DFT results

formula; symmetry; system; theory; result
MnAl₂Ge; -; (001)-oriented film, thickness: approx. 8 Å, indexing: ordered cell, substitution: Ga for outermost Al; hybrid DFT (HSE06); "average DOS within approximately ±0.2 eV of the Fermi level 0.383 states/eV per atom; DOS spin polarization near EF -29.40 %; maximum local spin moment 3.367 Bohr magnetons"
(110)-oriented Mg₃VRh₄ surface; P4/mmm; 10.8 Å thick layer; hybrid DFT (HSE06); "average DOS within approximately ±0.2 eV of the Fermi level 0.342 states/eV per atom; DOS spin polarization near EF -5.79 %; maximum local spin moment 2.048 Bohr magnetons"
TiMoC; -; (112̄0)-oriented film, ~8 Å thick, outermost Ti replaced by Al; hybrid DFT (HSE06); average DOS within approximately ±0.2 eV of the Fermi level 0.475 states/eV per atom
TiNbMnRu; -; (110)-oriented film, ~9 Å thick, outermost Mn replaced by Ni; DFT (r2SCAN); average DOS within approximately ±0.2 eV of the Fermi level 0.557 states/eV per atom
CsSmS2; R-3m; -; MGGAC; "average DOS within approximately ±0.2 eV of the Fermi level 1.102 states/eV per atom; mean Fermi velocity ⟨vF⟩ 0.614 10⁵ m/s; DOS spin polarization near EF 100 %; maximum local spin moment 4.964 Bohr magnetons"
Fe₄Pt₂Pd₃; C2/m; -; PBEsol+SOC; "average DOS within approximately ±0.2 eV of the Fermi level 0.798 states/eV per atom; maximum local spin moment 3.017 Bohr magnetons; magnitude of the largest atomic orbital magnetic moment 0.091 Bohr magnetons"
MgRhPdZn; F4̄3m; -; WC; "average DOS within approximately ±0.2 eV of the Fermi level 0.306 states/eV per atom; mean Fermi velocity ⟨vF⟩ 6.609 10⁵ m/s"
(100)-oriented RhPt₈Pd₂ surface; C2/m; 20.3 Å thick layer; r2SCAN+SOC; average DOS within approximately ±0.2 eV of the Fermi level 1.566 states/eV per atom